Computed values

Formula  Symmetry  System  Functional  Result
trigonal Nb3MoAl2C2  P3m1, No. 156  Cr atom occupying a Nb lattice site (CrNb) (site 1 of 3), 1 in 12  WC  density of states within about 0.4 eV of the Fermi level 0.447 states/eV per atom
cubic LaIrGe(0 0 1) slab  P213, No. 198  12.9 Å film  MS-PBEl  density of states within about 0.2 eV of the Fermi level 0.546 states/eV per atom
rhombohedral BaPdAg2Ga4  R-3m, No. 166  Ni atom occupying a Pd lattice site (NiPd), 1 in 4  HISS  density of states within about 0.4 eV of the Fermi level 0.325 states/eV per atom
rhombohedral strontium nitride hydride (Sr2NH)  R-3m, No. 166  neutral Sr vacancy (VSr), 28-atom cell  PBEsol+SOC  net spin moment of the cell 1.999 μB; largest spin moment on one atom 0.366 μB; largest orbital moment on one atom, in size 0.002 μB
tetragonal YMnPt6  P4/mmm, No. 123  -  r2SCAN  density of states within about 0.4 eV of the Fermi level 0.694 states/eV per atom; spin polarisation near the Fermi level 6.26 %; largest spin moment on one atom 4.214 μB
rhombohedral Ca2LaN2  R-3m, No. 166  neutral Ca vacancy (VCa), 35-atom cell, from the pure elements  rVV10  defect formation energy 2.6 eV
Sr2UNiO6  Fm-3m  -  PBEsol+U  volume 13 Å³ per atom
tetragonal Ga2S2Te  I41md, No. 109  Bi atom occupying a S lattice site (BiS), 1 in 16  r2SCAN  calculated widest gap near the Fermi level 1.423 eV; calculated gap between filled and empty levels 0.388 eV